Simulation summary

Within MACE-MPA-0 (machine-learned potential), orthorhombic HfZr₂N (hafnium zirconium nitride) (space group Immm) is found to have a volume of 18.2 Å³ per atom.

Within r2SCAN, the (100) surface of Ba2Y2Bi2S (space group I4/mmm) (10.3 Å film) is found to have a mean distance to the nearest neighbour of 2.963 Å, a distance between the film's outermost nuclei of 8.612 Å and a shortest distance between two atoms of 2.592 Å.

Within r2SCAN, Ga4As3Sb (space group C2221) is found to have a lattice constant a of 11.57 Å, a lattice constant b of 11.58 Å and a lattice constant c of 5.778 Å.

Within PBEsol, a tetragonal intermetallic Sr₄Zn(101) slab (space group I4/m) (3.7 Å thick film) is found to have a calculated band gap of 0.00 eV.

Within r2SCAN, tetragonal Ag₂HgBr₄ (silver tetrabromomercurate) (space group I4̄2m) is found to have an energy of formation of -0.58 eV per atom.

an orthorhombic intermetallic BaZn₂Al₅(100) slab (space group Immm) (8.5 Å thick film) was studied in r2SCAN, where its mean distance to the nearest neighbour equals 2.676 Å, its distance between the film's outermost nuclei equals 6.896 Å and its shortest distance between two atoms equals 2.527 Å.

A (110)-oriented slab of intermetallic MnFeAl₂ (around 8 Å in thickness) was studied in PBEsol, where its lattice constant a equals 4.061 Å, its lattice constant b equals 5.834 Å, its mean distance to the nearest neighbour equals 2.469 Å and its height between the outermost atoms equals 6.593 Å.

cubic intermetallic BaInBi₄ (space group F4̄3m) was studied in PBEsol, where its density of states within about 0.4 eV of the Fermi level equals 0.491 states/eV per atom.

Within SCAN+rVV10, Ag_Cd in triclinic CdHg₅S₆ (cadmium mercury sulfide) (space group P1) (1 out of 4) is found to have a net spin moment of the cell of 0.999 μB and a largest spin moment on one atom of 0.217 μB.

The (100) surface of tetragonal CaCo₂Si₂ (calcium cobalt silicide) (space group I4/mmm) (5.8 Å thick film) was studied in HSE06, where its calculated band gap equals 0.00 eV.

an orthorhombic Ag₂ClBr(010) slab (space group Fmm2) (5.9 Å thick film) was studied in MGGAC, where its calculated band gap equals 2.74 eV.

Sn_In in monoclinic In₂GaAl₃Sb₆ (indium gallium aluminum antimonide) (space group P2) (1 out of 4) was studied in r2SCAN, where its lattice constant a equals 6.319 Å, its lattice constant b equals 6.335 Å, its lattice constant c equals 9.932 Å, its mean distance from the doped site to its 4 nearest neighbours equals 2.883 Å and its change in volume per atom equals 0.890 %.